First-principles data

Ni₄Pt₃Fe (space group Immm, orthorhombic) by PBEsol => volume 12.4 Å³ per atom
γ-AlTi (space group P4/mmm, tetragonal), As_Al, doped with 6.25% arsenic by HSE06 => density of states within about 0.4 eV of the Fermi level 0.540 states/eV per atom